* InAl<sub>3</sub>N<sub>2</sub>As<sub>2</sub> in Cm, monoclinic: MACE-MPA-0 (machine-learned potential) (remark: doubtful: it relaxed to a cell whose proportions differ from the given one's by over 8%) atomic volume 17.1 Å3/atom
* SnF<sub>4</sub> in C2/c, monoclinic, P = 2 GPa: HSE06+D3 theoretical bandgap 5.51 eV
* V2MoSi in Ama2: DFT-PBEsol electronic density of states near the Fermi level (within about 0.2 eV) 0.758 states/eV per atom
* IrCo<sub>3</sub>Ag in R3m, rhombohedral: mBEEF (remark: doubtful: it includes the strain energy of another functional's geometry) ΔH<sub>f</sub> 0.16 eV per atom
* SrRhHgGa<sub>2</sub> in P4/mmm, tetragonal: SevenNet-0 (machine-learned potential) elastic constant C<sub>11</sub> 122.5 GPa, elastic constant C<sub>12</sub> 33.22 GPa, elastic constant C<sub>13</sub> 23.56 GPa, elastic constant C<sub>33</sub> 111.6 GPa, elastic constant C<sub>44</sub> -3.54 GPa
* Nb3CrAl2C2 in P3m1: DFT (LDA) (remark: doubtful: it includes the strain energy of another functional's geometry) ΔH<sub>f</sub> -0.46 eV per atom
* Na<sub>3</sub>NbS<sub>2</sub>Se<sub>2</sub> in Cmm2, orthorhombic: PET-OMat-S (machine-learned potential) lowest ω<sub>opt</sub>(Γ) (< 0 if imaginary) 39.88 1/cm
* MgZnTe2 in P3m1: MS2 (remark: doubtful: it includes the strain energy of another functional's geometry) ΔH<sub>f</sub> -0.65 eV per atom
* Be3Zn2CdSe3Te3 in Cm: PET-MAD-S 1.6 (machine-learned potential) atomic volume 23.8 Å3/atom
* SbTe<sub>3</sub> in Cmcm, orthorhombic: DFT-HSE06 electronic density of states near the Fermi level (within about 0.2 eV) 0.322 states/eV per atom
* GeSi<sub>8</sub>C<sub>3</sub> in P3m1, trigonal: DFT-r2SCAN ΔH<sub>f</sub> 0.33 eV per atom
* A15 V3Au in Pm-3n, +0.75% biaxial strain in the (111) plane: DFT-PBEsol electronic density of states near the Fermi level (within about 0.2 eV) 1.755 states/eV per atom, strain energy 1.084 meV/atom, average in-plane stress (σ<sub>xx</sub> + σ<sub>yy</sub>)/2 (tensile > 0) 1.732 GPa
* tetragonal CHN: SevenNet-0+D3(BJ) (machine-learned potential) (remark: without LO-TO splitting) highest phonon wavenumber at q = 0 (without LO–TO splitting) 3274 1/cm
* NiSe<sub>2</sub> in R-3m, rhombohedral, cell parameters taken from NiS<sub>2</sub>: r2SCAN-L electronic density of states near the Fermi level (within about 0.2 eV) 0.590 states/eV per atom, mean Fermi speed 4.061 10⁵ m/s
* CaBi<sub>3</sub>Fe<sub>3</sub>TiO<sub>12</sub> in R3, rhombohedral: MACE-MPA-0 (machine-learned potential) B<sub>0</sub> 105 GPa
* Li2KICl2 in I-42m: PET-MAD-S 1.6 (machine-learned potential) atomic volume 26.6 Å3/atom